Al1 Mg1 Pd1 (space group Imma) by r2SCAN => formation energy E_f of the most favorable swap defect between two different elements 0.62 eV
Al5 Mn6 Ti1 (space group Immm) by r2SCAN => volume 14.3 Å3/atom
Ti5S8 (space group C2/m) by r2SCAN => volume 18.1 Å3/atom
Er1 Na3 O8 V2 (space group P21/c), Hg substituting for Na (Hg_Na) by the study of a defect in HSE06 (with r2SCAN's lattice and size correction) (remark: 4f levels left out) => depth of the defect donor level from the conduction band edge (HSE06 hybrid functional) 2.17 eV, acceptor transition level of the defect above the valence band maximum (HSE06) 3.22 eV, HSE06 trap depth of the deepest defect level, relative to the nearest band edge 2.17 eV
Th4Ge3Se (space group I4/mmm) by r2SCAN+rVV10 => formation energy from the elements -1.18 eV/atom
B1 Ge2 Ru3 Zr3 (space group P-62m) by r2SCAN => calculated density 8.79 g/cm^3, E_compound − E_competing phases 13 meV atom⁻¹, E_coh per atom 6.38 eV/atom, DOS at the Fermi level 0.35 per eV per atom
erbium pyrogermanate (space group Fd-3m) by HSE06 => calculated density 8.25 g/cm^3, E_compound − E_competing phases -36 meV atom⁻¹ [expt.: Er2Ge2O7 (P41212): density 6.94 g/cm³ (single crystal, X-ray density, X-ray diffraction)]
Bi3 Cl4 O4 Sm1 (space group P4mm) by HSE06 => volume 18.9 Å3/atom